## Ba2SnS4 [P21/c, #14], (110) slab, terminated by Ba over S
r²SCAN+rVV10 results
Δz of surface Ba (positive away from the slab center): -0.34 angstrom